First-principles data

amorphous HfO2 with 6.7 OH per nm², surface O atom (bonded to Hf, and to C of the adsorbate; accepting an H bond from O; 1.7 Å below the adsorbate-free surface's top heavy atom) beside intact adsorbed CF3COOH, coverage 0.84 per nm² by r2SCAN+rVV10 (remark: one small patch, and a learned potential made the glass; at best metastable, as a reacted form is lower; a bond of the surface opens) => bond length O-Hf 2.11 Å, bond length O-C (to the adsorbate) 1.37 Å, hydrogen-bond length from H to its acceptor (accepted from O) 1.61 Å